Computed values

intermetallic EuPd5 (F-43m) by DFT-r2SCAN => V/N 17.6 Å³ per atom
HfAl2F8 (hafnium aluminum fluoride) (C2/m) by PET-MAD-S 1.6 (machine-learned potential) => lowest optical phonon frequency at Γ (imaginary shown as negative) 58.39 cm^-1